{"compound": "BH2 adsorbed on the (0001) face of ruthenium with an existing adlayer of 2.5 acac/nm²", "system": "1.59 nm² cell, acac: acetylacetonate", "method": "optB88-vdW//rev-vdW-DF2", "remark": "the same calculation in rev-vdW-DF2 missed its lab check on clean surfaces; the clean surface's cell may differ in width", "weakening of adsorption relative to the clean surface (positive if weaker) [eV]": 0.24}
{"compound": "MoO2F2 on Mo(110) with 23.2 preadsorbed B atoms per nm²", "system": "lateral cell area: 1.12 nm²", "method": "rev-vdW-DF2", "remark": "this method missed its lab check on clean surfaces; it may split as it lands; it binds differently on the clean surface", "weakening of adsorption relative to the clean surface (positive if weaker) [eV]": 3.68}